Compound	Symmetry	Functional	CBM effective mass [m_e]
C6H11NO3S	C2	r2SCAN+rVV10	2.70
C2H14N2O6P2	P21/c, #14	r2SCAN+rVV10	1.10
ZrKRbF6	P-31c, #163	r²SCAN	1.90
BaPdIO6	C2	r²SCAN	3.40
CuBaSb	I41md, #109	r2SCAN+rVV10	0.17
Mn3Ga2Cl8	C2/m	r2SCAN+U+rVV10	6.60
CrSe3	P21/c, #14	r2SCAN+rVV10	0.79
Au2Na3KAs2	Pm, #6	r²SCAN	0.22
ThLiNaF6	P42nm, #102	r²SCAN	17.00
NpMg5N5	C2/m, #12	r²SCAN	3.50
Pu2PaO8	P1, #1	r²SCAN	5.50
Li3Co3FeO8	C2/m	r2SCAN+U	2.50